Computed values

r2SCAN+rVV10 run on Li2ZnGeSe2S2 (Pc) finished: atomic volume = 21.4 Å³ per atom
DFT-HSE06 run on Cu4BeSi2S7 (Cc) finished: atomic volume = 17.3 Å³ per atom